First-principles data

r2SCAN+U run on Rb3Cu2F6 (space group I4/mmm) finished: permittivity at 633 nm (ε1) = 1.9, permittivity at 633 nm (ε2) = 0.12
r²SCAN run on Ca2Zn5Ga (space group Cmcm) finished: permittivity at 633 nm (ε1) = -12, permittivity at 633 nm (ε2) = 14